Q: What does HSE give for double perovskite cesium sodium indium chloride?
A: The lowest zone-center optical phonon frequency (negative if imaginary) is 29.75 cm-1.

Q: What does GAM give for As5 B1 Ga2 In2 (space group I-4m2, No. 119) (+4.5% [110] uniaxial strain, lateral dimensions fixed)?
A: The lowest zone-center optical phonon frequency (negative if imaginary) is 39.56 cm-1.